normal spinel magnesium aluminium oxide, Ru interstitial
functional: r2SCAN meta-GGA
remark: this charge state isn't settled
QTAIM charge of the Ru atom with the defect in the 0 charge state: -0.35 e